## Sn2Mg2S3Se (Pmm2)
evGW0@r²SCAN results
calculated smallest direct gap: 1.043 eV

## ScMoSnN (P-3m1)
DFT-r2SCAN results
calculated band gap: 0.00 eV

## KAuBr2 (P63/mmc)
PET-MAD-S 1.6 (machine-learned potential) results
energy of formation: -1.12 eV per atom

## Na2CdOTe (P4/mmm)
GW (G0W0@r²SCAN) results
remark: doubtful
onset of strong absorption (10 per μm): 2.199 eV
reflectance at 589 nm: 22.81 %
refractive index at 589 nm: 2.751
extinction coefficient at 589 nm: 0.430
refractive index at 193 nm: 2.098
extinction coefficient at 193 nm: 1.715

## NbCo2Ti (Fm-3m)
DFT (LDA) results
net moment: 0.00 μB per atom

## Cs3AuBr2 (I4/mmm), keeping the Cs3AuI2 lattice
DFT-HSE06 results
mean distance to the nearest neighbour: 3.810 Å
mean distance from the Br site to its 6 nearest neighbours: 3.855 Å

## HfSnS3Te (P3m1), keeping the TiSnS3Te lattice
DFT (LDA) results
density of states within about 0.2 eV of the Fermi level: 0.476 states/eV per atom

## Ge3Pb3C2 (Cm)
PET-OMat-S (machine-learned potential) results
shear modulus (Hill average): 17.41 GPa
Young's modulus (Hill average): 46.32 GPa
Poisson's ratio (Hill average): 0.330
longitudinal speed of sound in a polycrystal: 2.913 km/s
transverse speed of sound in a polycrystal: 1.467 km/s
elastic Debye temperature: 174.4 K

## BaAl2TiO6 (R-3)
DFT-PBEsol results
energy of formation: -3.08 eV per atom

## silver orthothiophosphate (Ag3PS4) (P-43m), biaxially strained by +1% in the (111) plane
PET-MAD-S 1.6 (machine-learned potential) results
remark: without LO-TO splitting
top optical phonon: 470 cm⁻¹

## BaVF6 (R-3m)
PBEsol+U+SOC results
remark: doubtful
mean electron mass: 7.91 electron masses

## In2Al2PBi3 (P3m1)
SOGGA results
elastic constant C44: 15.37 GPa
Poisson's ratio (Hill average): 0.321
longitudinal speed of sound in a polycrystal: 3.355 km/s
transverse speed of sound in a polycrystal: 1.721 km/s
elastic Debye temperature: 182.3 K

## Ti3N (P6_322)
DFT-PBEsol results
lowest optical phonon at the zone centre (negative if imaginary): 132.0 cm⁻¹

## NbNi6Cd (P4/mmm)
DFT-PBEsol results
density of states within about 0.2 eV of the Fermi level: 0.870 states/eV per atom
shear modulus (Hill average): 86.54 GPa
Young's modulus (Hill average): 227.0 GPa
elastic constant C11: 276.3 GPa
elastic constant C12: 166.1 GPa
elastic constant C13: 163.1 GPa

## CsAgH4N2 (Pm)
DFT-PBEsol results
energy of formation: -0.08 eV per atom

## RuAl2 (P4/mmm)
DFT-PBEsol results
volume: 16.6 Å³ per atom